At the TASK level, an N vacancy near the interface of SiO2 on Si3N4 (3.6 Å into the amorphous Si3N4 from interface 2, at a site bonded to 3 Si) (remark: one site in one model; not converged with the cell's size; the same calculation in HSE06 missed its lab check) shows a trap energy E_T − E_V for the +1/0 transition, with respect to the a-Si₃N₄ valence band of 1.15 eV.